[r²SCAN] ZrSb(010) slab (space group Cmcm), 10.4 Å film: electron work function = 4.53 eV
[r2SCAN+SOC] Y₂Cu₂GeSn (space group P3m1), neutral Va_Y (site 1 of 2), 24-atom cell, from the pure elements (remark: doubtful: it includes the strain energy of another functional's geometry): defect formation enthalpy ΔHf = 3.56 eV
[r²SCAN] Zr₁₀Mo₁₀B₂C₁₃ (space group P1), far pair: length of lattice vector a = 7.337 angstrom, length of lattice vector b = 8.101 angstrom, c = 8.463 angstrom, shortest B–B distance = 4.734 angstrom
[optB88-vdW] RuRh₄Al₅ (space group P4/mmm): electronic density of states near the Fermi level (within about 0.4 eV) = 0.262 states/eV per atom